Computed values

Crystal	Symmetry	Case	Theory	Remark	Result
TiRu4Pt	F-43m, no. 216	on the lattice of TiCo4Pt	SevenNet-l3i5 (machine-learned potential)	-	lowest optical phonon at the zone centre (negative if imaginary) -72.20 cm⁻¹
Ir2ZnGa	P4/mmm, no. 123	-	mBEEF	-	density of states within about 0.2 eV of the Fermi level 0.207 states/eV per atom
InGa2N3	Imm2	+2% biaxial strain in the (100) plane, other dimensions held	DD-PBE0	-	calculated band gap 1.2 eV
ordered LuTe0.5S0.5	R3m, no. 160	-	DFT (PBEsol)	-	lowest optical phonon at the zone centre (negative if imaginary) 104.9 cm⁻¹
CuAgZnTiS4	I-4, no. 82	-	r2SCAN meta-GGA	-	hole mass (harmonic mean over directions) 1.924 m_e
NbSSe	P3m1, no. 156	-	HSE06+D3(BJ)	-	calculated band gap 0.0 eV
Li2CdGeSe2Te2	Fmm2, no. 42	+2% biaxial strain in the (010) plane, other dimensions held	PET-OMat-S+D3(BJ) (machine-learned potential)	without LO-TO splitting	highest zone-center phonon 376 cm⁻¹
SnPtS4	P-3m1	-	PET-OMat-S+D3(BJ) (machine-learned potential)	-	volume 20 Å³ per atom